First-principles data

With r2SCAN+D3(BJ), we obtain for a 2D form of silicon disulfide (space group P4_2/nmc, No. 137) (3 monolayers) a nearest-neighbor distance averaged over all atoms of 2.145 angstrom, a thickness d from the bottommost to the topmost atom of 13.77 angstrom and an average spacing between neighboring layers of 5.547 angstrom. Calculations on the (001) Sc2AlN3 surface (space group Immm, No. 71) (slab thickness = 9.2 Å) with PBE yield a nearest-neighbor distance averaged over all atoms of 2.062 angstrom, a separation of the film's two opposite outermost atomic planes of 7.459 angstrom and a shortest nearest-neighbor distance of 1.963 angstrom.